{"formula": "As4Ga3In", "sg": "P3m1", "xc": "PBEsol", "volume per atom [Å³ per atom]": 24.0}